Calculated properties

fluorinated m-HfO2(001) with 7.6 bridging F/nm², O atom (in C5HF6O2; bonded to C, and to Hf of the surface; one of 2 alike) of reacted hexafluoroacetylacetone (enol) (split into C5HF6O2 (on Hf) and H (on O)), coverage 0.95 × 10¹⁴ cm⁻²
functional: r2SCAN on r2SCAN+rVV10 geometries
remark: one of several forms of this termination; the surface is metastable, as it has a lower form; other products may be lower
Bader atomic charge q(O) in the electronic ground state: -1.22 e
QTAIM charge of O in the presence of the core hole, including the hole's charge: -0.73 e
screening electrons gained by the adsorbate with the core hole (Bader count, which overstates charge transfer): 0.18
range of initial-state O 1s core-level shifts among like atoms (max − min): 0.17 eV

wurtzite GaN (P63mc), interstitial H next to interstitial N, net spin 1 μB at charge +1 and 0 μB at charge 0
functional: HISS + one-dimensional multiphonon theory with HSE06 coupling
remark: other routes probably dominate; depends on where the coupling is taken; such values missed their lab check badly, and real capture can be far faster
direct nonradiative multiphonon electron capture cross section at T = 300 K, initial charge state +1: 3.7e-19 cm²

Tl-doped β-Ga2O3 (C2/m, 1.67% of Ga sites substituted, 6.3×10²⁰ cm⁻³), neutral dopants in a periodic supercell, site with 6 O neighbours, lattice fixed at the undoped host's r2SCAN values, site symmetry m
functional: r²SCAN
remark: not checked against measurements; another form is close in energy, and other methods may prefer it
⟨d_NN⟩ around Tl: 2.214 Å
smallest first-neighbour distance around thallium: 2.139 Å
d_max(Tl–NN): 2.295 Å
distance of Tl from the ideal lattice position: 0.12 Å
mean undoped-host bond length at the substitution site: 1.998 Å
mean normal strain (ε_xx + ε_yy + ε_zz)/3 on freeing the cell: 0.256 %

gas-phase abstraction Rh(MeCp)(chd) + H → Rh(cyclo[CH2CHCHCHCHCH])(MeCp) + H2, chd: 1,3-cyclohexadiene
functional: PW6B95-D3(BJ)//ωB97X-D3(BJ)
remark: the same calculation in ωB97M-V missed its lab check on activation energies
Δ‡H at 298 K (doublet PES, referenced to separated reactants): -0.6 kJ mol⁻¹

Ir(acac)3-based thermal ALD of iridium on iridium (100) with O2 as the reactant gas, doses: 10 Pa for 2 s then 100 Pa for 10 s, with 5 s purges, acac: acetylacetonate
functional: a mean-field microkinetic model on r2SCAN+rVV10//rev-vdW-DF2 (worse than guessing on published processes)
remark: this model missed its lab check; the model has no sink for the precursor's carbon, so any that stays limits growth; saturation is unsure, as dense layers rebuild the surface
ALD window start temperature (temperature scan 50 to 400 °C): 125 °C

cubic scandium(III) oxide, interstitial W
functional: HSE06
shortest W–O separation, defect charge 0: 2.18 Å

zinc-blende GaAs (F-43m), Ga on As's site next to S on As's site, charge -1, atom: S with 4 Ga at 2.42 to 2.59 Å, part of the defect
functional: PBEsol ΔSCF on r2SCAN geometries
remark: such values missed their lab check, which had only other elements; one k-point can split like atoms by about 0.3 eV; less sure, as charge may have moved towards the hole
S 2p core-level shift with respect to S_As in the +1 charge state: -0.54 eV

transition state of the gas-phase ligand exchange Ti(N(CH3)2)3Cp + Zn(C2H5)2 → Ti(N(CH3)2)2(C2H5)Cp + Zn(N(CH3)2)(C2H5), on the S = 0 spin surface
functional: ωB97X-D3(BJ)
length of the forming Zn–N bond: 1.87 Å
Mayer bond order (MBO) of the Zn–N bond being formed: 0.77

a-TiO2, reaction Ti-O + HBr → Ti-Br + H-O of one molecule with one Ti-O bond, breaking one 1.92 Å bond, chosen for its low saddle-point energy, between an attacked Ti with 5 O ligands and a leaving O linking 3 Ti at 101° and 131° to the bond
functional: r2SCAN+rVV10
remark: this method missed its lab check on reaction energies; a learned potential made the glass; other bonds change too; the search is unsure in glasses with a metal; the molecule falls apart with no barrier; the attacked bond doesn't fully break
Δ_rG at 25 °C and gas partial pressures of 1 bar each: 0.68 eV
Δ_rG at 400 °C and gas partial pressures of 1 bar each: 1.28 eV
Δ_rG at 900 °C and gas partial pressures of 1 bar each: 2.05 eV

bimolecular metathesis of gaseous SiH2(CH3)(N(CH3)2) and Al(CH3)3 to gaseous SiH(CH3)2(N(CH3)2) and AlH(CH3)2
functional: r2SCAN-D4//ωB97X-D3(BJ)
remark: not checked against measurements
enthalpy of reaction at 298 K: -2.4 kJ mol⁻¹

SiCl2I* dissociation to SiClI* + Cl* on the CoSi2(110) surface exposing both Co and Si
functional: harmonic transition-state theory on optB88-vdW//rev-vdW-DF2
remark: the same calculation in rev-vdW-DF2 missed its lab check on barriers
log10 of the forward rate constant in s⁻¹ at 200 °C: 8.7
log10 of the forward rate constant in s⁻¹ at 300 °C: 9.4
log10 of the forward rate constant in s⁻¹ at 400 °C: 9.9
log10 of the reverse rate coefficient in s⁻¹ per surface site at 300 °C, for unit coverages of the reacting species: 10.8

α-cristobalite SiO2(101) with 4.9 Q3 silanols (single Si-OH) per nm², reaction O-Ti(C5H5)(NMe2)2* + O3 → O-Ti(NMe2)2(C5H5O3)* (oxidant's insertion; following O-H* + TiCp(NMe2)3 → O-Ti(C5H5)(NMe2)2* + HNMe2; the grafted Ti is bonded to one O of the surface), 1.63 nm² slab cell
functional: r2SCAN+rVV10
remark: not checked against measurements; a higher saddle may lie on the way; an electron probably moves on adsorption; one determinant describes ozone poorly; the surface has already gained unpaired spins
E_a (relative to the adsorbed state): 0.84 eV

an intermediate of the gas-phase ligand exchange Ni(C2H5)Cl + Zn(C2H5)2 → Ni(C2H5)2 + Zn(C2H5)Cl, singlet, with both the old and the new bonds
functional: ωB97X-D3(BJ)
entropy change from the isolated reactants at 298 K and 1 bar: -187.3 J/(mol K)
Ni–Zn bond length (additional bond between the reactants): 2.40 Å
Mayer bond index of the additional Ni–Zn bond joining the two reactants: 0.23
Σq_Hirshfeld (atoms of reactant 1): -0.15 e

clean AlN(11-20) surface, reaction PH3(g) → PH2* + H* (dissociative adsorption; PH2 goes to the Al atom and H to the N atom) at two bonded surface atoms (bare Al and bare N), periodic cell with a 1.07 nm² cross section
functional: r2SCAN+rVV10
saddle-point distance R(P···Al) of the bond formed in the reaction: 2.40 Å
saddle-point distance R(H···N) of the bond formed in the reaction: 1.49 Å
saddle-point distance R(P···H) of the bond broken in the reaction: 1.66 Å
lower bound on the magnitude of the unstable-mode frequency at the transition state: 1256 cm^-1

Ge(001)–Al2O3 interface, added N atom (bonded to 3 Ge at 1.92 Å; 1.2 Å into the Ge from the interface) at a Ge dangling bond (backed by three Ge) with N in place of the Ge (charge 0; 1.2 Å into the Ge from the interface) in a stack
functional: PBEsol ΔSCF on HSE06 geometries
remark: atoms' shifts narrowly missed their lab check; one small model of the interface; a final state kept from drawing electrons into an empty level
N 1s peak position in binding energy (zero at the Ge VBM, one-point experimental calibration): 397.42 eV

Co(iPr-dad)2 adsorbed on Co/Si-terminated CoSi(100) precovered with 5.1 Cl per nm², 1.56 nm² cell, iPr-dad: 1,4-diisopropyl-1,4-diazabutadiene
functional: optB88-vdW//rev-vdW-DF2
remark: the same calculation in rev-vdW-DF2 missed its lab check on clean surfaces
adsorption energy (negative values indicate binding): -2.28 eV